Relaxed structures from a DFT study of the aqueous cleavage of the Ga-N bond of [Ga(OH)3-NH2]⁻ (a cluster model of GaN in an alkali) by H3PO4; 3 further explicit waters

They can include metastable forms and fragments. Learned potentials proposed many of the starting structures.

The reactants' complex (1 Ga, 14 H, 1 N, 10 O and 1 P atoms, charge -1, singlet), relaxed in B3LYP-D4 in a continuum of water:
27
pbc="F F F"
O -0.027 0.897 2.181
Ga -1.02 -0.3 1.114
O -1.051 1.259 -0.369
O -0.036 -1.321 -0.144
N -0.929 -1.767 2.602
O 2.41 1.164 1.342
P 2.557 1.13 -0.249
O 3.955 1.521 -0.603
O 2.357 -0.404 -0.661
O 1.427 1.946 -0.86
O 0.591 1.162 -3.412
O -2.877 -0.357 1.102
O -0.91 -1.11 -2.687
H -0.363 1.8 2.078
H -0.104 1.552 -0.558
H 0.038 0.38 -3.192
H 0.035 -1.987 2.869
H -1.407 -1.448 3.45
H 1.453 1.049 1.678
H -3.249 0.307 0.506
H 1.429 -0.762 -0.469
H -1.372 -2.647 2.323
H 0.934 1.462 -2.541
H 0.063 -2.248 0.118
H -1.396 0.945 -1.22
H -1.872 -0.999 -2.661
H -0.636 -1.221 -1.737
